Crystal, Space group, Case, Theory, Remark, Result, experiment
HfCu, Cm, -, PET-OMAD-S (machine-learned potential), -, lowest optical phonon frequency at Γ (imaginary shown as negative) -42.42 cm^-1, -
Cd2SeTe, R-3m, lattice parameters set to Sn2SeTe values, PBE, -, lowest optical phonon frequency at Γ (imaginary shown as negative) -73.54 cm^-1, -
Si3Sb4, I-43d, -, PET-OMat-S (machine-learned potential), -, lowest optical phonon frequency at Γ (imaginary shown as negative) 47.70 cm^-1, -
B1 indium nitride, -, under biaxial strain of +1.5% in the (001) plane, RPBE, -, lowest optical phonon frequency at Γ (imaginary shown as negative) 173.5 cm^-1, -
PbMoO5, Amm2, -, PBEsol, -, lowest optical phonon frequency at Γ (imaginary shown as negative) -310.9 cm^-1, -
SrSbSe3, R-3, -, PET-OMAD-S+D3(BJ) (machine-learned potential), -, lowest optical phonon frequency at Γ (imaginary shown as negative) 32.35 cm^-1, -
bismuth chromite (BiCrO3), R32, -, PBEsol, -, lowest optical phonon frequency at Γ (imaginary shown as negative) 80.49 cm^-1, -
Li4SrSe2F2, P4/mmm, -, PET-MAD-S 1.6+D3(BJ) (machine-learned potential), -, lowest optical phonon frequency at Γ (imaginary shown as negative) -60.77 cm^-1, -
Sn3Si5Ge8, Pmm2, -, PET-MAD-S 1.6 (machine-learned potential), -, lowest optical phonon frequency at Γ (imaginary shown as negative) 46.18 cm^-1, -
Cd2STe, P-4m2, -, LDA+U, -, lowest optical phonon frequency at Γ (imaginary shown as negative) 40.30 cm^-1, -
Cd5Hg3S4Se4, R3m, -, PET-OMat-S (machine-learned potential), -, lowest optical phonon frequency at Γ (imaginary shown as negative) 15.72 cm^-1, -
HfSe3, -, sheet, r2SCAN, -, lowest optical phonon frequency at Γ (imaginary shown as negative) 43.26 cm^-1, -
CdMnS2, P3m1, -, PBEsol, not the ground state, lowest optical phonon frequency at Γ (imaginary shown as negative) 50.24 cm^-1, -
alpha-germanium telluride, -, under biaxial strain of -1.5% in the (0001) plane, MACE-MPA-0 (machine-learned potential), -, lowest optical phonon frequency at Γ (imaginary shown as negative) 120.2 cm^-1, -
NaLiHg2Te2, P-3m1, -, PET-OMat-S (machine-learned potential), -, lowest optical phonon frequency at Γ (imaginary shown as negative) -82.59 cm^-1, -
BHfN2Cl, I-4m2, -, PBEsol, -, "lowest optical phonon frequency at Γ (imaginary shown as negative) 158.7 cm^-1; orientationally averaged electronic relative permittivity εr,∞ 6.149; n_avg (long-wavelength limit, mean over directions) 2.480", -
B2NP, P-6m2, -, PBE+D3(BJ), -, lowest optical phonon frequency at Γ (imaginary shown as negative) -227.8 cm^-1, -
Zr3Ge3N8, R3, -, PET-OMAD-S (machine-learned potential), -, lowest optical phonon frequency at Γ (imaginary shown as negative) 99.35 cm^-1, -
titanium monosilicide (TiSi), Cmmm, under biaxial strain of +2.4% in the (100) plane, PBE, -, lowest optical phonon frequency at Γ (imaginary shown as negative) 75.78 cm^-1, -
ceria (CeO2), P42/mnm, -, PBE, -, "lowest optical phonon frequency at Γ (imaginary shown as negative) 79.23 cm^-1; orientationally averaged electronic relative permittivity εr,∞ 6.343", "CeO2 (fluorite, Fm-3m): electronic permittivity 5.31"
cubic perovskite barium zirconate, -, at a pressure of 6 GPa, SevenNet-0 (machine-learned potential), -, lowest optical phonon frequency at Γ (imaginary shown as negative) 100.1 cm^-1, -
PbSrHf2O6, P4mm, -, PBEsol, -, lowest optical phonon frequency at Γ (imaginary shown as negative) -72.11 cm^-1, -
BaSnN3, Pm-3m, -, PBE, -, lowest optical phonon frequency at Γ (imaginary shown as negative) 115.5 cm^-1, -
Mg2AsI, R3m, -, PET-MAD-S 1.6 (machine-learned potential), -, lowest optical phonon frequency at Γ (imaginary shown as negative) 37.08 cm^-1, -
alpha-NaH2N, -, [001] axis strained uniaxially by +1.5%, PBEsol, -, "lowest optical phonon frequency at Γ (imaginary shown as negative) -41.02 cm^-1; orientationally averaged electronic relative permittivity εr,∞ 2.635; n_avg (long-wavelength limit, mean over directions) 1.623", -
CdHgSeTe, P3m1, "under uniaxial strain of -1.5% in the [0001] direction, other dimensions fixed", PET-OMAD-S (machine-learned potential), -, lowest optical phonon frequency at Γ (imaginary shown as negative) 16.12 cm^-1, -
wurtzite AlSb, P63mc, -, PBEsol, -, lowest optical phonon frequency at Γ (imaginary shown as negative) 44.22 cm^-1, -
As2FeAlO6, C2/m, -, MACE-MPA-0 (machine-learned potential), -, lowest optical phonon frequency at Γ (imaginary shown as negative) -394.8 cm^-1, -
CsKBr2, P-3m1, "+1.5% (0001) biaxial strain, out-of-plane dimension fixed", PET-OMat-S (machine-learned potential), -, lowest optical phonon frequency at Γ (imaginary shown as negative) 44.03 cm^-1, -
InAlSb2, R3m, +6.75% shear strain between [1-100] and [0001], PBE, -, lowest optical phonon frequency at Γ (imaginary shown as negative) 38.99 cm^-1, -
LiAuS, Fddd, -, r2SCAN, -, lowest optical phonon frequency at Γ (imaginary shown as negative) 23.04 cm^-1, -
ZnSnO2, I4mm, -, LDA, -, lowest optical phonon frequency at Γ (imaginary shown as negative) 156.8 cm^-1, -